Calculated properties

With r²SCAN+rVV10, we obtain for the reaction 1/2 Cl2(g) → Cl(surface) on palladium (110) surface, bare before adsorption, with 4.7 × 10¹⁴ Cl atoms/cm² adsorbed (0.86 nm^2 surface supercell) (remark: this method missed its lab check; its electronic state is in doubt; r2SCAN+rVV10's magnetism here may be an artefact) an average ΔE of reaction over the coverage range from zero to the present coverage of -2.14 eV and a mean energy of reaction for raising the coverage from 2.3 per nm² to this value of -2.09 eV.
Calculations on the reaction S(g) → S(surface) on nickel (111) surface, bare before adsorption, with 14.4 × 10¹⁴ S atoms/cm² adsorbed (0.62 nm^2 surface supercell) with RPBE//r²SCAN+rVV10 (remark: r2SCAN+rVV10 missed its lab check; a rebuilt layer, which a real surface needn't reach; its electronic state is in doubt) yield an average ΔE of reaction over the coverage range from zero to the present coverage of -3.75 eV.
With rev-vdW-DF2//r²SCAN+rVV10, we obtain for the reaction HF(g) → HF(surface, split or whole) on (1̄11) surface of hydroxylated monoclinic ZrO₂, 4.5 bridging OH groups per nm², following adsorption of 1.5 HF per nm² (1.33 nm^2 surface supercell) (remark: not checked against measurements; a rebuilt layer, which a real surface needn't reach) an average ΔE of reaction over the coverage range from zero to the present coverage of -1.64 eV and a mean energy of reaction for raising the coverage from 0.8 per nm² to this value of -1.63 eV.
Calculations on the reaction 1/2 H2(g) → H(surface) on rearranged form of bare β-Ga2O3(010), after adsorbing 2.9 H per nm² (1.37 nm² cell) with HSE06//r²SCAN+rVV10 (remark: not checked against measurements; a rebuilt layer, which a real surface needn't reach) yield an average ΔE of reaction over the coverage range from zero to the present coverage of -0.64 eV.
Calculations on the reaction H(g) → H(surface) on initially bare Si(111), with adatoms and rest atoms (2×2), after adsorbing 3.9 H per nm² (1.53 nm² cell) with HSE06//r²SCAN+rVV10 (remark: r2SCAN+rVV10 missed its lab check on metals) yield an average ΔE of reaction over the coverage range from zero to the present coverage of -3.23 eV.
Calculations on the reaction 1/2 F2(g) → F(surface) on molybdenum (100) surface, bare before adsorption, with 7.6 × 10¹⁴ F atoms/cm² adsorbed (0.79 nm^2 surface supercell) with RPBE//r²SCAN+rVV10 (remark: r2SCAN+rVV10 missed its lab check; r2SCAN+rVV10's magnetism here may be an artefact) yield an average ΔE of reaction over the coverage range from zero to the present coverage of -4.02 eV and a mean energy of reaction for raising the coverage from 5.1 per nm² to this value of -4.04 eV.
With HSE06//r²SCAN+rVV10, we obtain for the reaction HF(g) → HF(surface, split or whole) on GaN(101̄0) slab with 4.1 HF per nm² adsorbed on its originally bare surface (0.99 nm^2 surface supercell) (remark: not checked against measurements) an average ΔE of reaction over the coverage range from zero to the present coverage of -2.73 eV and a mean energy of reaction for raising the coverage from 3.0 per nm² to this value of -2.85 eV.
Calculations on the reaction HF(g) → HF(surface, split or whole) on hydroxyl-terminated bixbyite Y₂O₃(111) (3.1 bridging OH nm⁻²) with an additional 1.0 HF nm⁻² adsorbed (1.94 nm^2 surface supercell) with RPBE//r²SCAN+rVV10 (remark: not checked against measurements) yield an average ΔE of reaction over the coverage range from zero to the present coverage of -1.71 eV and a mean energy of reaction for raising the coverage from 0.5 per nm² to this value of -1.52 eV.
With r²SCAN+rVV10, we obtain for the reaction O(surface) + Br2(g) → 2 Br(surface) + 1/2 O2(g) on reorganized form of the bare monoclinic HfO₂ (001) facet after removal of 2.8 O/nm² and addition of 2 Br in place of each (1.05 nm^2 surface supercell) (remark: not checked against measurements; a rebuilt layer, which a real surface needn't reach) an average ΔE of reaction over the coverage range from zero to the present coverage of -0.53 eV.
With r²SCAN+rVV10, we obtain for the reaction Br(g) → Br(surface) on silver (100) surface, bare before adsorption, with 3.0 × 10¹⁴ Br atoms/cm² adsorbed (1.33 nm^2 surface supercell) (remark: this method missed its lab check) an average ΔE of reaction over the coverage range from zero to the present coverage of -3.28 eV.
With rev-vdW-DF2//r²SCAN+rVV10, we obtain for the reaction Cl(g) → Cl(surface) on aluminum (110) surface, bare before adsorption, with 4.4 × 10¹⁴ Cl atoms/cm² adsorbed (0.90 nm^2 surface supercell) (remark: r2SCAN+rVV10 missed its lab check) an average ΔE of reaction over the coverage range from zero to the present coverage of -3.72 eV.
Calculations on the reaction HCl(g) → HCl(surface, split or whole) on AlN(10-10), with one OH on each top Al and one H on each top N, after adsorbing 6.5 HCl per nm² (0.93 nm^2 surface supercell) with HSE06//r²SCAN+rVV10 (remark: not checked against measurements; a rebuilt layer, which a real surface needn't reach; the starting surface has a lower form) yield an average ΔE of reaction over the coverage range from zero to the present coverage of -1.07 eV and a mean energy of reaction for raising the coverage from 4.3 per nm² to this value of -1.28 eV.
Calculations on the reaction HBr(g) → Br(surface) + 1/2 H2(g) on Br-covered RuAl(110) at a coverage of 4.0 Br atoms/nm², starting from the clean surface (1.00 nm^2 surface supercell) with rev-vdW-DF2//r²SCAN+rVV10 (remark: r2SCAN+rVV10 missed its lab check; r2SCAN+rVV10's magnetism here may be an artefact) yield an average ΔE of reaction over the coverage range from zero to the present coverage of -1.71 eV.
With r²SCAN+rVV10, we obtain for the reaction N(surface) + 3 HF(g) → 3 F(surface) + NH3(g) on β-Si₃N₄(101̄0) (bare starting surface) after loss of 3.0 N/nm² and uptake of 3 F per N lost (1.32 nm^2 surface supercell) (remark: not checked against measurements; a rebuilt layer, which a real surface needn't reach) an average ΔE of reaction over the coverage range from zero to the present coverage of -6.60 eV and a mean energy of reaction for raising the coverage from 2.3 per nm² to this value of -3.56 eV.
Calculations on the reaction HF(g) → HF(surface, split or whole) on α-quartz SiO2(0001) with 9.7 geminal silanols per nm², after adsorbing 1.4 HF per nm² (1.44 nm² cell) with (RPA+rSE)@PBEsol//r²SCAN+rVV10 (remark: not checked against measurements) yield an average ΔE of reaction over the coverage range from zero to the present coverage of -0.71 eV.
With HSE06//r²SCAN+rVV10, we obtain for the reaction O(surface) + F2(g) → 2 F(surface) + 1/2 O2(g) on initially bare MgO(100) after substitution of 11.4 O per nm², each by 2 F (1.41 nm^2 surface supercell) (remark: not checked against measurements; a rebuilt layer, which a real surface needn't reach; the slab may be too thin) an average ΔE of reaction over the coverage range from zero to the present coverage of -5.25 eV.
With HSE06//r²SCAN+rVV10, we obtain for the reaction H(surface) + HF(g) → F(surface) + H2(g) on Si₀.₅Ge₀.₅(100)-(2×1), one H per dimer atom, with 3.3 H per nm² then replaced by F (1.23 nm^2 surface supercell) (remark: r2SCAN+rVV10 missed its lab check on metals; one random arrangement of the alloy) an average ΔE of reaction over the coverage range from zero to the present coverage of -0.84 eV and a mean energy of reaction for raising the coverage from 1.6 per nm² to this value of -0.83 eV.
Calculations on the reaction 1/2 Cl2(g) → Cl(surface) on TiN(111), with a full layer of O in the places of the next N, after adsorbing 6.5 Cl per nm² (0.93 nm^2 surface supercell) with rev-vdW-DF2//r²SCAN+rVV10 (remark: not checked against measurements; a rebuilt layer, which a real surface needn't reach) yield an average ΔE of reaction over the coverage range from zero to the present coverage of -1.47 eV and a mean energy of reaction for raising the coverage from 3.2 per nm² to this value of -1.02 eV.
Calculations on the reaction O(surface) + Cl2(g) → 2 Cl(surface) + 1/2 O2(g) on initially bare amorphous InGaZnO₄ surface after substitution of 2 Cl for each of 7.7 O atoms per nm² (1.16 nm^2 surface supercell) with r²SCAN+rVV10 (remark: not checked against measurements; a rebuilt layer, which a real surface needn't reach; one patch of a glass that a learned potential made) yield an average ΔE of reaction over the coverage range from zero to the present coverage of -1.27 eV.
Calculations on the reaction 1/2 H2(g) → H(surface) on initially unpassivated, dimerized diamond (100) in the symmetric (2×1) structure, after adsorbing 7.9 hydrogen atoms per nm² (1.01 nm^2 surface supercell) with r²SCAN+rVV10 (remark: this method missed its lab check on metals; r2SCAN+rVV10's magnetism here may be an artefact) yield an average ΔE of reaction over the coverage range from zero to the present coverage of -2.06 eV and a mean energy of reaction for raising the coverage from 4.0 per nm² to this value of -2.05 eV.
Calculations on the reaction OH(surface) + HCl(g) → Cl(surface) + H2O(g) on hydroxylated anatase TiO2(001), with 4.7 terminal OH per nm², after replacing 4.7 OH per nm² by Cl (1.28 nm² cell) with HSE06//r²SCAN+rVV10 (remark: not checked against measurements) yield an average ΔE of reaction over the coverage range from zero to the present coverage of 0.07 eV and a mean energy of reaction for raising the coverage from 3.1 per nm² to this value of 0.21 eV.
With RPBE//r²SCAN+rVV10, we obtain for the reaction H(g) → H(surface) on initially bare Rh(111), after adsorbing 4.0 H per nm² (0.75 nm² cell) (remark: r2SCAN+rVV10 missed its lab check; r2SCAN+rVV10's magnetism here may be an artefact) an average ΔE of reaction over the coverage range from zero to the present coverage of -2.65 eV.
With r²SCAN+rVV10, we obtain for the reaction H(g) → H(surface) on initially bare wurtzite ZnO(10-10), after adsorbing 1.5 H per nm² (1.34 nm² cell) (remark: not checked against measurements) an average ΔE of reaction over the coverage range from zero to the present coverage of -2.63 eV.
With RPBE//r²SCAN+rVV10, we obtain for the reaction F(g) → F(surface) on Ru(0001), with a quarter layer of O in hcp hollows (2×2), after adsorbing 15.9 F per nm² (1.01 nm² cell) (remark: r2SCAN+rVV10 missed its lab check; a rebuilt layer, which a real surface needn't reach) an average ΔE of reaction over the coverage range from zero to the present coverage of -3.06 eV.
With HSE06//r²SCAN+rVV10, we obtain for the reaction H(g) → H(surface) on initially clean Ge(100)-p(2×2) with buckled dimers after adsorption of 4.7 H atoms per nm² (1.28 nm^2 surface supercell) (remark: r2SCAN+rVV10 missed its lab check on metals) an average ΔE of reaction over the coverage range from zero to the present coverage of -2.90 eV.
Calculations on the reaction OH(surface) + HF(g) → F(surface) + H2O(g) on rearranged form of amorphous Al2O3 with OH, after replacing 5.4 OH per nm² by F (1.11 nm² cell) with r²SCAN+rVV10 (remark: not checked against measurements; a rebuilt layer, which a real surface needn't reach; one patch of a glass that a learned potential made) yield an average ΔE of reaction over the coverage range from zero to the present coverage of -0.44 eV and a mean energy of reaction for raising the coverage from 3.6 per nm² to this value of -0.24 eV.
Calculations on the reaction 1/2 O2(g) → O(surface) on platinum (111) surface, bare before adsorption, with 22.5 × 10¹⁴ O atoms/cm² adsorbed (0.80 nm^2 surface supercell) with rev-vdW-DF2//r²SCAN+rVV10 (remark: r2SCAN+rVV10 missed its lab check; a rebuilt layer, which a real surface needn't reach; r2SCAN+rVV10's magnetism here may be an artefact) yield an average ΔE of reaction over the coverage range from zero to the present coverage of -0.81 eV and a mean energy of reaction for raising the coverage from 15.0 per nm² to this value of -0.71 eV.
With rev-vdW-DF2//r²SCAN+rVV10, we obtain for the reaction NH3(g) → N(surface) + 3/2 H2(g) on copper (111) surface, bare before adsorption, with 18.2 × 10¹⁴ N atoms/cm² adsorbed (0.66 nm^2 surface supercell) (remark: r2SCAN+rVV10 missed its lab check; a rebuilt layer, which a real surface needn't reach) an average ΔE of reaction over the coverage range from zero to the present coverage of 2.01 eV.
With HSE06//r²SCAN+rVV10, we obtain for the reaction 1/2 H2(g) → H(surface) on initially bare InP(110), after adsorbing 16.3 H per nm² (1.47 nm² cell) (remark: r2SCAN+rVV10 missed its lab check on metals; a rebuilt layer, which a real surface needn't reach) an average ΔE of reaction over the coverage range from zero to the present coverage of -0.01 eV and a mean energy of reaction for raising the coverage from 12.2 per nm² to this value of 0.10 eV.